Computed values

Compound  Symmetry  Case  Method  Density of states N(E) averaged over approximately EF ± 0.4 eV [states/eV per atom]
B2 RuV  Pm-3m  -  PBEsol  1.627
BaAg2SbAs  I4mm  1 + 1 superlattice  WC  0.385
AuCuS2F2  P2/m  SL with (m, n) = (1, 1)  SCAN+rVV10  0.517
Zn2Pt3  R-3m  -  r2SCAN  0.719